Crystal, Space group, Case, Theory, ΔE_CO* (BEEF-vdW) [eV]
AcRuGe2, Cmcm, (010) surface, "BEEF-vdW, on RPBE's structures", -0.62